[PBEsol] TaVMo2Mn2Ge2 (P-4m2), 1 + 1 superlattice: volume = 13.8 Å³/atom